{"formula": "CsPbSb", "sg": "P3m1", "xc": "r2SCAN+rVV10", "average volume per atom [Å^3/atom]": 42.1}
{"formula": "rhombohedral Zn2LuLiTe4", "sg": "#160", "xc": "HSE06 with spin-orbit coupling where it matters, over all directions", "average electron effective mass [m0]": 0.48}
{"formula": "orthorhombic PF3 (phosphorus(III) fluoride)", "sg": "#62", "xc": "HSE06+D3", "calculated min. direct gap [eV]": 7.24, "mass per unit volume [g/cc]": 1.96, "energy relative to the most stable decomposition products [meV atom⁻¹]": 35}
{"formula": "orthorhombic TiLaN2", "sg": "#59", "xc": "r2SCAN", "bulk resistivity times mean free path, ρ_0λ [10⁻¹⁶ Ω m²]": 17.3, "minimum ρλ over the transport axes [10⁻¹⁶ Ω m²]": 15.2, "resistivity–mean free path product along the least favorable axis [10⁻¹⁶ Ω m²]": 21.2, "majority-minus-minority spin polarisation of the current [%]": 0.00}
{"formula": "tetragonal In4ZnAg", "sg": "#125", "case": "(101) slab", "xc": "r2SCAN", "surface energy [J m⁻²]": 0.53}
{"formula": "trigonal CrAlF6", "sg": "#149", "xc": "r2SCAN+U", "remark": "the magnetic order is undecided", "maximum magnetic moment on an individual atom [Bohr magnetons]": 2.42, "magnetisation μ_0M [T]": 0.42, "energy advantage of parallel spin alignment over the best alternative arrangement [meV per magnetic atom]": -0.1}
{"formula": "trigonal TiPt2O6", "sg": "#162", "xc": "r2SCAN", "κ_lat along the a axis at room temperature from the phonon Boltzmann equation in r2SCAN [W m-1 K-1]": 33.09, "lattice thermal conductivity along the b axis at room temperature (BTE, r2SCAN) [W m-1 K-1]": 33.09, "c-axis lattice thermal conductivity at room temperature from the Boltzmann transport equation with r2SCAN [W m-1 K-1]": 21.47, "phonon mean free path at which the normalized cumulative κ_L reaches 0.5 (BTE with r2SCAN, T = 300 K) [nm]": 70.1, "isotopically pure average lattice thermal conductivity at room temperature (r2SCAN, BTE) [W m-1 K-1]": 29.60, "fractional four-phonon contribution to the inverse lifetime of heat-carrying phonons at room temperature from Boltzmann transport theory at the r2SCAN level [%]": 2.7}
{"formula": "orthorhombic Fe2BiGdO6", "sg": "#26", "xc": "r2SCAN", "average volume per atom [Å^3/atom]": 11.7}
{"formula": "tetragonal CdSb2O4", "sg": "#135", "case": "temperature: 900, carriers: holes, doping: 19", "xc": "r2SCAN", "longitudinal elastic modulus (AMSET input) [GPa]": 59}
{"formula": "monoclinic Ni3Cd2O8", "sg": "#12", "case": "temperature: 600, bands: hse06, doping: 21", "xc": "Boltzmann transport at a constant relaxation time (r2SCAN's bands fitted to HSE06's, with spin-orbit coupling)", "S (n-type, 10²¹ cm⁻³, 600 K, constant τ) [μV K⁻¹]": -172, "electron conductivity effective mass at n = 10²¹ cm⁻³ and 600 K [m0]": 2.13, "N_v*K* (n-type, n = 10²¹ cm⁻³, T = 600 K)": 2.3, "doping-optimized n-type power factor at 600 K for a 10 fs scattering time [μW/(cm K²)]": 39.2, "(S²σ)_max for electron doping along the highest-PF axis (CRTA, τ = 10 fs, T = 600 K) [μW/(cm K²)]": 48.7, "thermoelectric power factor (PF) anisotropy ratio, best/worst axis, with electron doping optimized for the best axis (T = 600 K)": 1.7}
{"formula": "monoclinic BeFe2As2", "sg": "#11", "xc": "r2SCAN", "average volume per atom [Å^3/atom]": 16.1}
{"formula": "tetragonal V5TiB8", "sg": "#115", "xc": "r2SCAN", "total magnetic moment per atom [μB/atom]": 0.00}